crystal, symmetry, case, functional, volume per atom [A^3/atom]
In5SnSb3Te, "P1, No. 1", -, GAM, 39.6
Ca6S5Se, "C2/m, No. 12", -3% uniaxial deformation along [100], MACE-MPA-0 (machine-learned potential), 23.6
Cs2K2OCl2, "I4/mmm, No. 139", -, vdW-DF-C09, 30.5
Ba4SiGeTe4Se4, "Pm, No. 6", -, vdW-DF2, 38.2